Computed values

| crystal | functional | remark | ε_s |
|---|---|---|---|
| amorphous (In2O3)0.429(SnO2)0.571 | r2SCAN meta-GGA | a learned potential made the glass | 16.1 |
| amorphous (ZnO)0.526(GeO2)0.304(In2O3)0.105(Ga2O3)0.064 | r2SCAN meta-GGA | a learned potential made the glass | 12.1 |